Formula, Symmetry, Case, Method, Calculated min. direct gap [eV]
GaAl2As3, Imm2, "+3% biaxial strain in the (001) plane, other dimensions held", HSE06@PBE, 1.556